DFT results

SrOBr in C2/m, monoclinic, on the lattice of CaOBr by r2SCAN+D3(BJ) -> minimum optical phonon frequency ω_min at the Γ point (imaginary modes negative) 62.45 1/cm